First-principles data

* rhombohedral NaBaAu3Sb2 (R-3m): r2SCAN+rVV10 bulk modulus 32 GPa
* triclinic Na2Nb4O7(SeO3)4 (P-1): r2SCAN+rVV10 heat of formation -2.03 eV per atom
* orthorhombic CsNO2 (cesium nitrite) (Amm2): r2SCAN+rVV10 crystallographic density D_x 3.79 g/cm³, E_coh 3.86 eV per atom; vs expt.: CsNO2 (cubic, Pm-3m): density = 3.5 g/cm³
* orthorhombic CaLuScO4 (Pmc21): HSE06 hybrid DFT calculated lowest direct bandgap 5.33 eV
* monoclinic SrSmAl8 (C2/m): r2SCAN meta-GGA heat of formation -0.27 eV per atom
* orthorhombic CdSiAs2 (cadmium silicon arsenide) (C222): r2SCAN meta-GGA crystallographic density D_x 5.04 g/cm³, formation energy with respect to competing phases 30 meV per atom, E_coh 3.04 eV per atom; vs expt.: CdSiAs2 (chalcopyrite, I-42d): density = 5.12 g/cm³ (from lattice constants)
* triclinic Si2H5Cl3 (P-1): r2SCAN+D4 crystallographic density D_x 1.52 g/cm³, formation energy with respect to competing phases -2 meV per atom
* Sc2GaC (P63/mmc): r2SCAN meta-GGA heat of formation -0.62 eV per atom
* Ca7Zr3Sb2O18 (P1): r2SCAN meta-GGA heat of formation -3.09 eV per atom
* tetragonal Nb5Cu4Si4 (I4/m): GGA-PBE heat of formation -0.51 eV per atom
* hexagonal CaAgBi (P63mc): HSE06 hybrid DFT calculated lowest direct bandgap 0.17 eV
* Ba2Sr2NiO5 (R-3m): r2SCAN+U mean atomic volume 16.7 Å^3/atom
* monoclinic Ba2Sr2Ni3O9 (C2): r2SCAN meta-GGA crystallographic density D_x 5.99 g/cm³, formation energy with respect to competing phases 45 meV per atom, E_coh 5.03 eV per atom
* AgBS2 (I-42d): r2SCANh calculated lowest direct bandgap 3.12 eV, crystallographic density D_x 4.72 g/cm³, formation energy with respect to competing phases 46 meV per atom
* rhombohedral Bi3AsO6 (R-3m): HSE06 hybrid DFT calculated lowest direct bandgap 3.35 eV
* orthorhombic CuFe2VS4 (Fmm2): r2SCAN+rVV10 magnetic moment 0.00 Bohr magnetons per atom
* corundum-type Ti2O3 (R-3c), no spin: r2SCAN+U calculated lowest direct bandgap 0.48 eV
* cubic perovskite CsCaCl3 (Pm-3m): GGA-PBE mean atomic volume 32.7 Å^3/atom
* trigonal Li2ThN2 (P-3m1): HSE06 hybrid DFT calculated band gap 3.27 eV
* orthorhombic K4PdP2Br2 (Ima2): r2SCAN+rVV10 mean atomic volume 30.7 Å^3/atom
* rhombohedral NbSeBr (R3m): HSE06 hybrid DFT calculated lowest direct bandgap 1.18 eV
* HoTa4C5 (C2/m): GGA-PBE (remark: 4f moments left out) magnetic moment 0.00 Bohr magnetons per atom
* triclinic Rb5K5Cd3O8 (P1): r2SCAN meta-GGA magnetic moment 0.00 Bohr magnetons per atom
* triclinic (PSBr3)2(Br2) (P-1): r2SCAN+D4 magnetic moment 0.00 Bohr magnetons per atom
* Ag2CuPS4 (Pmn21): r2SCAN+rVV10 magnetic moment 0.00 Bohr magnetons per atom
* LiCrF6 (R-3): r2SCAN+U crystallographic density D_x 3.10 g/cm³, formation energy with respect to competing phases -21 meV per atom
* LiMgFeF6 (Cmm2), element: Li: r2SCAN+U mean binding energy of lithium in the compound 6.90 eV per atom, average voltage for full Li extraction 6.90 V, ΔV/V_0 on Li insertion (V_0 = volume of the Li-free host) -0.9 %, energy of the fully Li-extracted structure relative to competing phases 82 meV per atom, mean Li extraction potential from full to zero Li content 6.90 V
* TmHf4Ni5 (Amm2), species: O2: r2SCAN meta-GGA energy released on O2 uptake 12.77 eV per molecule, first-step O2 uptake by mass 2.0 %
* B2 NdMg: r2SCAN meta-GGA crystallographic density D_x 4.74 g/cm³, formation energy with respect to competing phases -18 meV per atom, electronic density of states at the Fermi level N(E_F) 1.07 per eV per atom
* orthorhombic Au6IBr3 (Cmcm): r2SCAN+D4 magnetic moment 0.00 Bohr magnetons per atom
* tetragonal ScSbO4 (I41/a): r2SCAN meta-GGA crystallographic density D_x 5.72 g/cm³, E_coh 5.44 eV per atom
* orthorhombic Pt3Al2 (Pnma): GGA-PBE bulk modulus 190 GPa